Calculated properties

Task: estimate the HSE06 ΔSCF on r2SCAN geometries result for the Al_Ga-Va_O complex in InGaZnO4 (IGZO) (space group P2/m, monoclinic) (Ga and Zn ordered in rows, charge 0, on the O site with 2 Ga at 1.88 to 2.15 Å and 2 Zn at 1.97 Å, atom: Ga with 4 O at 1.95 to 2.23 Å, 1.6 Å from the defect) (remark: such values missed their lab check, which had only other elements).
Answer: Ga 2p core-level shift (CLS) referenced to the ideal bulk crystal -0.39 eV

Q: What does HSE06 ΔSCF on r2SCAN geometries give for a Ga atom (with a share of the trapped electrons; neighbours O at 1.84, 1.85 and 1.92 Å; nearest metal Ga at 2.51 Å; 1.55 Å from the defect) at an O vacancy (charge 0; the missing O was bonded to 1 In and 3 Ga; nearest metals Ga at 1.4 Å, Ga at 1.5 Å, Ga at 2.4 Å, In at 2.4 Å and Ga at 3.2 Å) in non-crystalline In–Ga–Zn oxide with [In]:[Ga]:[Zn] = 1:3:2 (remark: not checked against measurements; a learned potential made the glass)?
A: The ΔBE(Ga 2p) relative to the Ga mean in the defect-free film is -0.45 eV.

Q: What does PBEsol ΔSCF on r2SCAN geometries give for C on O's site next to interstitial Ga in β-Ga2O3 (space group C2/m) (charge +3, on the Ga site with 4 O at 1.84 to 1.87 Å and the O site with 3 Ga at 1.84 to 1.94 Å, atom: Ga with 3 O at 1.80 to 2.00 Å and 1 C at 1.91 Å, part of the defect) (remark: such values missed their lab check, which had only other elements)?
A: The Ga 2p core-level binding energy shift relative to the average over Ga sites in the perfect crystal is 0.99 eV.

Task: estimate the r2SCAN ΔSCF result for a Ga atom (neighbours O at 1.81, 1.83 and 1.90 Å; H at 1.59 Å; nearest metal Ga at 3.07 Å; 1.59 Å from the defect) at interstitial H (charge -1; as H on metal; nearest metals Ga at 1.6 Å, In at 2.2 Å, Ga at 3.0 Å, Zn at 3.0 Å and Ga at 3.3 Å) in amorphous In-Ga-Zn oxide (In:Ga:Zn = 2:3:1) (remark: not checked against measurements; a learned potential made the glass; usually not the lowest form at this charge; includes a lasting rearrangement of the glass; without the cell's charged background, about 0.2 eV higher per unit of positive charge).
Answer: ΔBE(Ga 2p) relative to the Ga mean in the defect-free film -0.31 eV

Q: What does r2SCAN ΔSCF give for As on N's site next to a vacancy of N in wurtzite GaN (space group P63mc) (charge +3, atom: Ga with 2 N at 1.86 Å and 1 As at 2.24 Å, 2.2 Å from the defect) (remark: such values missed their lab check, which had only other elements)?
A: The Ga 2p core-level shift (CLS) referenced to the ideal bulk crystal is 1.70 eV, the initial-state term of ΔE_B(Ga 2p) (defective minus perfect crystal) is 2.14 eV and the ΔE_B(Ga 2p) due to final-state effects (vs. the pristine host) is -0.44 eV.

Q: What does LAK ΔSCF on r2SCAN geometries give for a Ga atom (neighbours O at 1.84, 1.84, 1.86 and 1.89 Å; nearest metal In at 2.99 Å) in non-crystalline In–Ga–Zn oxide with [In]:[Ga]:[Zn] = 4:2:3 (defect-free, quenched sample 1) (remark: not checked against measurements; a learned potential made the glass)?
A: The ΔBE(Ga 2p) relative to the Ga mean in the defect-free film is 0.14 eV.

Task: estimate the HSE06 ΔSCF on r2SCAN geometries result for a Ga atom (neighbours O at 1.77, 1.82 and 1.83 Å; H at 1.67 Å; nearest metal Zn at 2.86 Å; 1.67 Å from the defect) at an O vacancy holding one H (charge -1; as H on metal; the missing O was bonded to 1 In, 1 Ga and 2 Zn; nearest metals Zn at 1.9 Å, Ga at 1.9 Å, In at 2.2 Å, Zn at 2.3 Å and Zn at 3.4 Å) in non-crystalline In–Ga–Zn oxide with [In]:[Ga]:[Zn] = 5:1:6 (remark: not checked against measurements; a learned potential made the glass; it may ionize in a larger cell; metals trap two of the electrons, and in HSE06 such forms are almost never as stable as charge +1; without the cell's charged background, about 0.2 eV higher per unit of positive charge).
Answer: ΔBE(Ga 2p) relative to the Ga mean in the defect-free film -0.13 eV

Q: What does HSE06 ΔSCF on r2SCAN geometries give for a Ga atom (with a share of the trapped electrons; neighbours O at 1.80, 1.81 and 1.83 Å; nearest metal Zn at 3.08 Å; 2.48 Å from the defect) at an O vacancy (charge 0; the missing O was bonded to 1 Ga and 3 Zn; nearest metals Zn at 1.4 Å, Zn at 1.6 Å, Zn at 2.0 Å, Ga at 2.5 Å and Zn at 2.9 Å) in non-crystalline In–Ga–Zn oxide with [In]:[Ga]:[Zn] = 1:3:6 (remark: not checked against measurements; a learned potential made the glass)?
A: The ΔBE(Ga 2p) relative to the Ga mean in the defect-free film is 0.78 eV.

Task: estimate the HSE06 ΔSCF on r2SCAN geometries result for a Ga atom (neighbours O at 1.86, 1.86 and 1.88 Å; H at 1.60 Å; nearest metal Ga at 3.02 Å; 1.6 Å from the defect) at an O vacancy holding two H (charge 0; as two H on metals; the missing O was bonded to 3 Ga; nearest metals Ga at 1.8 Å, Ga at 2.0 Å, Ga at 2.4 Å, Ga at 2.8 Å and Zn at 3.2 Å) in non-crystalline In–Ga–Zn oxide with [In]:[Ga]:[Zn] = 1:4:1 (remark: not checked against measurements; a learned potential made the glass).
Answer: ΔBE(Ga 2p) relative to the Ga mean in the defect-free film -0.01 eV

Q: What does r2SCAN ΔSCF give for a Ga atom (neighbours O at 1.90, 1.91, 1.98, 2.00, 2.14 and 2.33 Å; nearest metal Ga at 2.99 Å) in a-In-Ga-O (cation ratio In:Ga = 1:2) (defect-free, quenched sample 2) (remark: not checked against measurements; a learned potential made the glass)?
A: The ΔBE(Ga 2p) relative to the Ga mean in the defect-free film is -0.12 eV.

Q: What does r2SCAN ΔSCF give for a metal with a share of the trapped electrons at an O vacancy holding one H (charge -1; with two electrons trapped on metals) in non-crystalline In–Ga–Zn oxide with [In]:[Ga]:[Zn] = 1:2:1 (remark: not checked against measurements; a learned potential made the glass; without the cell's charged background, about 0.2 eV higher per unit of positive charge; some sites may ionize in a larger cell; some sites aren't minima in HSE06; some sites include a lasting rearrangement of the glass; most sites are probably less stable than at charge +1)?
A: The Ga 2p BE shift vs. the defect-free film's Ga mean (average of 8 Ga sites) is -0.65 eV, the minimum Ga 2p core-level binding-energy shift over 8 Ga sites (relative to the Ga mean in the defect-free film) is -1.05 eV, the Ga 2p BE shift vs. the defect-free film's Ga mean (highest of 8 sites occupied by Ga) is -0.34 eV, the In 3d BE shift vs. the defect-free film's In mean (average of 11 In sites) is -0.51 eV, the minimum In 3d core-level binding-energy shift over 11 In sites (relative to the In mean in the defect-free film) is -0.86 eV and the In 3d BE shift vs. the defect-free film's In mean (highest of 11 sites occupied by In) is -0.26 eV.

Task: estimate the r2SCAN ΔSCF result for a Ga atom (neighbours O at 1.82, 1.82 and 1.97 Å; H at 1.54 Å; nearest metal Ga at 2.91 Å; 1.54 Å from the defect) at an O vacancy holding two H (charge 0; as two H on metals; the missing O was bonded to 1 In and 2 Ga; nearest metals Ga at 1.9 Å, Ga at 2.0 Å, In at 2.2 Å, In at 3.5 Å and Ga at 3.7 Å) in a-In-Ga-O (cation ratio In:Ga = 1:1) (remark: not checked against measurements; a learned potential made the glass).
Answer: ΔBE(Ga 2p) relative to the Ga mean in the defect-free film 0.04 eV